Computed values

Task: estimate the AM05 result for CuHg2AlS4 [I-4].
Answer: mean atomic volume 21.5 Å³ per atom